Calculated properties

formula, space group, system, functional, remark, result
TlInCl6, C2, -, DFT-LDA, -, electron effective mass m* 0.70 m_e
Hf5Ge3, P63/mcm, "vanadium on the Ge site, 1 in every 12 substituted", r2SCAN+SOC, doubtful: it includes the strain energy of another functional's geometry, substitution energy 2.48 eV
InGaAs2, R3, -, r2SCAN+rVV10, -, calculated occupied-unoccupied gap 0.029 eV
Sc3CoGa3Sn2, P-62m, "(10-10) surface, 18.0 Å film", MACE-MPA-0 (machine-learned potential), -, γ_surf 0.87 J m-2
Ti4O5, I4/m, -, DFT-LDA, -, density of electronic states g(E) within roughly 0.4 eV on either side of the Fermi level 0.492 states/eV per atom
CaP3, C2/m, "(100) surface, 7.9 Å slab", r2SCAN meta-GGA, -, ionization potential (IP) 4.10 eV
ZnIn2Se4, -, "Li on the Zn site (Li(Zn)) in a sheet, 1 in every 4 substituted", HSE06 hybrid DFT, doubtful, total spin magnetic moment of the cell 0.000 Bohr magnetons; largest atomic spin magnetic moment 0.000 Bohr magnetons
YCuPb, P63mc, "(10-10) surface, 15.8 Å slab", DFT (PBEsol), -, γ_surf 1.47 J m-2